ferroelectric orthorhombic HfO2 (+0.5% uniaxial strain parallel to [100]) was studied in r²SCAN, where its wavenumber of the lowest-lying optical phonon at the Brillouin zone centre (negative if imaginary) equals 121.4 1/cm, its lattice thermal conductivity at 300 K, averaged over x, y and z equals 10.70 W/mK and its isotropic average of the lattice thermal conductivity tensor at 300 K in the absence of isotopic disorder equals 10.73 W/mK. In the lab, unstrained HfO2 (phase not stated) shows a thermal conductivity of 1.7 W/(m K) (298 K, typical insulator ceramic, specific gravity 9.0).
Within PET-OMat-S+D3(BJ) (machine-learned potential), Mg3HgTe4 (P-43m) is found to have a wavenumber of the lowest-lying optical phonon at the Brillouin zone centre (negative if imaginary) of 21.77 1/cm.
Within PET-MAD-S 1.6 (machine-learned potential), Be4CdTe5 (I-4m2) is found to have a wavenumber of the lowest-lying optical phonon at the Brillouin zone centre (negative if imaginary) of 44.66 1/cm, a lattice thermal conductivity at 300 K, averaged over x, y and z of 12.89 W/mK, a 300 K lattice thermal conductivity (LTC) transverse to the c axis of 16.25 W/mK and an isotropic average of the lattice thermal conductivity tensor at 300 K in the absence of isotopic disorder of 14.18 W/mK.
Within GGA-PBEsol, ordered Sr0.5Ba0.5Se0.5Te0.5 (R3m) is found to have a wavenumber of the lowest-lying optical phonon at the Brillouin zone centre (negative if imaginary) of 81.13 1/cm.
Pt2Mn (Immm) (constrained to the VPt2 lattice) was studied in r²SCAN, where its wavenumber of the lowest-lying optical phonon at the Brillouin zone centre (negative if imaginary) equals 95.41 1/cm.
Within HSE, CsRb2MnO4 (I-4) (on the lattice of CsRb2ReO4) is found to have a wavenumber of the lowest-lying optical phonon at the Brillouin zone centre (negative if imaginary) of -101.7 1/cm.
Within PET-MAD-S 1.6 (machine-learned potential), MgCdBaTe3 (Cmcm) is found to have a wavenumber of the lowest-lying optical phonon at the Brillouin zone centre (negative if imaginary) of 35.15 1/cm.
Within r²SCAN, InGa4P5 (I-4m2) (on the lattice of InGa4As5) is found to have a wavenumber of the lowest-lying optical phonon at the Brillouin zone centre (negative if imaginary) of 65.86 1/cm.
Within HSE, Pd2Ta (Immm) (-2.25% isotropic strain within the (100) plane) is found to have a wavenumber of the lowest-lying optical phonon at the Brillouin zone centre (negative if imaginary) of 122.1 1/cm.
Within SevenNet-0 (machine-learned potential), Al8PdTi2 (P4/mmm) is found to have a wavenumber of the lowest-lying optical phonon at the Brillouin zone centre (negative if imaginary) of 69.69 1/cm.
Within MACE-MPA-0 (machine-learned potential), SrCaAg2Au2Si4 (C222) is found to have a wavenumber of the lowest-lying optical phonon at the Brillouin zone centre (negative if imaginary) of 57.59 1/cm.
Within r²SCAN, InAuNi2 (P4/mmm) is found to have a wavenumber of the lowest-lying optical phonon at the Brillouin zone centre (negative if imaginary) of 98.66 1/cm.
Zr3Sc3Ru2Rh4 (I4/mmm) was studied in r²SCAN, where its wavenumber of the lowest-lying optical phonon at the Brillouin zone centre (negative if imaginary) equals 88.67 1/cm.
Within r²SCAN, Sr2CaSbBr2Cl (P4/mmm) is found to have a wavenumber of the lowest-lying optical phonon at the Brillouin zone centre (negative if imaginary) of 37.22 1/cm.
ordered In0.2Al0.8N (R-3m) (+0.8% isotropic strain within the (0001) plane) was studied in r²SCAN, where its wavenumber of the lowest-lying optical phonon at the Brillouin zone centre (negative if imaginary) equals 120.5 1/cm, its lattice thermal conductivity at 300 K, averaged over x, y and z equals 15.19 W/mK, its 300 K lattice thermal conductivity (LTC) transverse to the c axis equals 17.51 W/mK, its c-axis lattice thermal conductivity at 300 K equals 10.54 W/mK and its isotropic average of the lattice thermal conductivity tensor at 300 K in the absence of isotopic disorder equals 15.20 W/mK.
10H-SiC (P3m1) (under an applied pressure of 8 GPa) was studied in GGA-PBEsol, where its wavenumber of the lowest-lying optical phonon at the Brillouin zone centre (negative if imaginary) equals 89.93 1/cm, its mean high-frequency relative permittivity equals 7.106, its isotropically averaged refractive index n(λ → ∞) equals 2.666 and its Δn (ne − no) equals 0.053. In experiments on SiC (moissanite, P63mc) at ambient pressure, the size of the birefringence is 0.043 (synthetic). In experiments on SiC (phase not stated) at ambient pressure, the electronic permittivity is 6.6. In experiments on SiC (α, 6H, P63mc) at ambient pressure, the refractive index is 2.67.